First-principles data

HSE06-D3(BJ)//r²SCAN+rVV10 gives the etch step H(g) → H (on its neighbour Si), with none of the surface's bonds parted (the first reaction of H• near the Si-Si back bond of (*Si)3SiCl) on Si(111) with one Cl on each top Si atom (1.15 nm² slab cell) (remark: not checked against measurements) an initial-state adsorption energy E<sub>ads</sub> (negative values indicate binding) of -0.01 eV and a reaction energy from the separated reactants to the product of -0.27 eV.
rev-vdW-DF2//r²SCAN+rVV10 predicts that the etch step (*O)SiF3 + H2O(g) → *OH + SiF3(OH)(g) (H2O breaking the last Si-O back bond; once the site has reacted with 2 HF) on fluorine-covered α-cristobalite SiO<sub>2</sub>(101) at 4.9 F atoms/nm² (A<sub>cell</sub> = 1.63 nm²) (remark: not checked against measurements) has a binding energy of the reactant to the surface (negative if bound) of -0.52 eV, a reaction energy from separated reactants to separated products of 0.18 eV, a ΔE<sub>r</sub> for the most favorable site identified (isolated reactants → isolated products) of 0.12 eV, a reaction energy ΔE<sub>r</sub> (free reactants to adsorbed products, desorption excluded) of -0.38 eV and an E<sub>des</sub> of the gaseous product of 0.55 eV.